DFT results

DFT-HSE06 predicts that a randomly mixed alloy of LuInSi2O7 (C2/m, no. 12) has a theoretical band gap in the presence of spin-orbit coupling of 5.19 eV, a theoretical bandgap bowing coefficient b of 1.61 eV and a band gap bowing with SOC of 1.75 eV.